Computed values

Formula	Symmetry	Case	Theory	Remark	⁹¹Zr dipolar hyperfine term T (A∥ = a$_{iso}$ + 2T) [MHz]
monoclinic ZrO$_{2}$	P2$_{1}$/c	complex formed by a native oxygen interstitial and a substitutional tantalum impurity at the zirconium site, charge 0, spin 1/2, about C1 symmetry, nucleus: Zr with 7 O at 2.06 to 2.30 Å, 3.12 Å from the atom with the most spin	DD-PBE0 on HSE06 geometries	this charge is never the stable one; the isotropic part lacks core polarization	0.21